Calculated properties

DFT (PBE) predicts that a 2D form of SnVS2Se2 (in the unit cell of TaSnS2Se2) has a N(E) within ~0.2 eV of EF of 0.576 states/eV per atom, an electron spin polarization in an energy window around EF of 64.56 % and a maximum spin magnetic moment on a single atom of 0.874 μ_B.
MS2 gives hexagonal VHf (space group P-6m2) a N(E) within ~0.2 eV of EF of 0.732 states/eV per atom, a mean Fermi velocity ⟨vF⟩ of 2.923 10⁵ m/s, an electron spin polarization in an energy window around EF of 11.36 % and a maximum spin magnetic moment on a single atom of 1.323 μ_B.